First-principles data

crystal  space group  method  Pugh's ratio B/G  longitudinal speed of sound [km/s]  S-wave velocity V_S [km/s]  mean sound velocity v_m [km/s]  characteristic Debye temperature Θ [K]  minimum lattice thermal conductivity [W/(m K)]
rhombohedral BiInS₂  R3̄m  r²SCAN+rVV10  3.51  3.82  1.74  1.96  199  0.47
SbOCl  P21/c  r2SCAN meta-GGA  1.48  2.73  1.63  1.80  189  0.41
triclinic C₂₀H₁₆N₂O₂  P1̄  r²SCAN+rVV10  2.18  4.21  2.25  2.51  356  1.1
monoclinic Cu₂MgSe₃SiTe  Cm  r2SCAN meta-GGA  2.46  4.44  2.28  2.55  266  0.61